Simulation summary

## wurtzite gallium nitride, indium on the gallium site paired with calcium on the gallium site, charge +1, spin 1, about Cs symmetry, nucleus: Ca with 5 N at 2.19 to 2.90 Å, part of the defect, 2.26 Å from the atom with the most spin
r²SCAN on HSE06 geometries results
remark: the isotropic part lacks core polarization
A_iso(⁴³Ca): -2.26 MHz
anisotropic ⁴³Ca hyperfine constant b (A∥ = a + 2b): 2.57 MHz

## wurtzite aluminum nitride, magnesium on the aluminum site paired with calcium on the aluminum site, charge -1, spin 1/2, about Cs symmetry, nucleus: Ca with 5 N at 2.18 to 2.89 Å, part of the defect, 2.19 Å from the atom with the most spin
r²SCAN on HSE06 geometries results
remark: the isotropic part lacks core polarization
A_iso(⁴³Ca): -14.2 MHz
anisotropic ⁴³Ca hyperfine constant b (A∥ = a + 2b): -8.51 MHz